Simulation summary

compound  space group  system  functional  remark  result
HfZrO4  No. 7  V(Hf)–W(Hf), polar orthorhombic phase, Hf and Zr in alternate (001) planes, charge -1, spin 1/2, about C1 symmetry, nucleus: O with 2 Zr at 2.15 to 2.28 Å, 2 Hf at 2.17 to 2.25 Å and 1 O at 2.23 Å, 2.23 Å from the atom with the most spin  PBEsol on HSE06 geometries  this charge is never the stable one  isotropic ¹⁷O HFCC -35.0 MHz; A_dip(¹⁷O) (A∥ = A_iso + 2A_dip) -31.7 MHz; ¹⁷O nuclear quadrupole coupling e²Qq/h -2.74 MHz; Voronoi spin population of the atom 0.196 electrons
alpha-quartz SiO2  -  Cd(Si) defect, charge -1, spin 1/2, about C1 symmetry, nucleus: O with 2 Si at 1.60 to 1.62 Å, 2.55 Å from the atom with the most spin  HSE06  -  isotropic ¹⁷O HFCC -3.97 MHz; A_dip(¹⁷O) (A∥ = A_iso + 2A_dip) -10.3 MHz; ¹⁷O nuclear quadrupole coupling e²Qq/h -5.24 MHz; asymmetry of the EFG tensor 0.42; Voronoi spin population of the atom 0.053 electrons; s-projected spin magnetization within the atom's PAW sphere 0.001 electrons
monoclinic HfO2  -  V(O)–W(Hf), charge -2, spin 1, on the O site with 3 Hf at a mean 2.08 Å, about C1 symmetry, nucleus: O with 2 Hf at 2.03 to 2.14 Å and 1 W at 2.06 Å, 2.06 Å from the atom with the most spin  HSE06  the ground state is unsure  isotropic ¹⁷O HFCC 0.30 MHz; A_dip(¹⁷O) (A∥ = A_iso + 2A_dip) 3.22 MHz; ¹⁷O nuclear quadrupole coupling e²Qq/h -2.23 MHz; asymmetry of the EFG tensor 0.59; Voronoi spin population of the atom 0.119 electrons; l = 1 component of the spin population in the atom's PAW sphere 0.035 electrons
α-Al2O3  R-3c  Si on Al's site next to Si on Al's site, charge +1, spin 1/2, about C1 symmetry, nucleus: O with 1 Si at 1.73 Å and 3 Al at 1.89 to 2.07 Å, 1.73 Å from the atom with the most spin  HSE06  this charge is never the stable one  isotropic ¹⁷O HFCC -92.8 MHz; A_dip(¹⁷O) (A∥ = A_iso + 2A_dip) -8.06 MHz; Voronoi spin population of the atom 0.053 electrons; s-projected spin magnetization within the atom's PAW sphere 0.010 electrons; l = 1 component of the spin population in the atom's PAW sphere 0.034 electrons